{"formula": "triclinic Ni15Te12O34Cl10", "sg": "P-1", "xc": "r²SCAN+U", "magnetisation [T]": 0.022}
{"formula": "hexagonal Y-Fe-Ir compound Y2Fe3Ir", "sg": "P63/mmc", "xc": "DFT (r2SCAN)", "magnetisation [T]": 0.77, "spin polarisation at Fermi level [%]": -24}
{"formula": "tetragonal yttrium rhodium boride (Y5Rh15B4)", "sg": "P4/mmm", "xc": "DFT (r2SCAN)", "magnetisation [T]": 0.031, "spin polarisation at Fermi level [%]": 0.0}
{"formula": "monoclinic vanadium oxide (V6O13)", "sg": "Cm", "xc": "r²SCAN+U", "magnetisation [T]": 0.21, "spin polarisation at Fermi level [%]": 100}
{"formula": "monoclinic strontium plutonium chloride (SrPuCl4)", "sg": "C2/c", "xc": "r²SCAN+rVV10", "magnetisation [T]": 0.44}
{"formula": "CsGdP4O12", "sg": "P21/c", "xc": "DFT (r2SCAN)", "magnetisation [T]": 0.33}
{"formula": "triclinic C16H10CuF6N2O2", "sg": "P-1", "xc": "r²SCAN+rVV10", "magnetisation [T]": 0.032}
{"formula": "rhombohedral magnesium cobalt phosphide (Mg2Co3P)", "sg": "R-3m", "xc": "DFT (r2SCAN)", "magnetisation [T]": 0.34, "spin polarisation at Fermi level [%]": -19}
{"formula": "Y15Si9C", "sg": "P63mc", "xc": "DFT (r2SCAN)", "magnetisation [T]": 0.016, "spin polarisation at Fermi level [%]": 3}
{"formula": "CeGd4N5", "sg": "I4/m", "xc": "DFT (r2SCAN)", "magnetisation [T]": 2.15, "spin polarisation at Fermi level [%]": 73}
{"formula": "Ta3Co4B7", "sg": "Cmcm", "xc": "DFT (r2SCAN)", "magnetisation [T]": 0.10, "spin polarisation at Fermi level [%]": -4}
{"formula": "CsSn2VF8", "sg": "P-1", "xc": "r²SCAN+U", "magnetisation [T]": 0.11}
{"formula": "rhombohedral Fe-Co compound Fe5Co2", "sg": "R-3m", "xc": "DFT (r2SCAN)", "magnetisation [T]": 2.50, "spin polarisation at Fermi level [%]": -6}
{"formula": "Fr3FeBr5", "sg": "Ibam", "xc": "r²SCAN+U+rVV10", "magnetisation [T]": 0.13}
{"formula": "Fr2Cu3ZrF12", "sg": "R-3m", "xc": "DFT (r2SCAN)", "magnetisation [T]": 0.038}
{"formula": "monoclinic manganese titanium telluride (Mn2TiTe4)", "sg": "C2/m", "xc": "DFT (r2SCAN)", "magnetisation [T]": 0.64, "spin polarisation at Fermi level [%]": 98}